Formula & Symmetry & System & Functional & Result \\
\hline
orthorhombic Cd1 Se4 Zn3 & Amm2 & H interstitial defect, under the most favorable growth conditions for the defect & r2SCAN+rVV10 with HSE06 band edges & ΔE$_{f}$(q = +1) with the Fermi energy at the VBM 0.85 eV; ΔE$_{f}$(q = 0) with the Fermi energy at the VBM 2.78 eV; ΔE$_{f}$(q = -1) with the Fermi energy at the VBM 3.57 eV \\
monoclinic Cl1 Nb1 O8 Pb2 Se2(001) slab & P2$_{1}$ & outermost layer Cl, subsurface Pb and O, from the bulk band edges & r²SCAN & EA 4.37 eV \\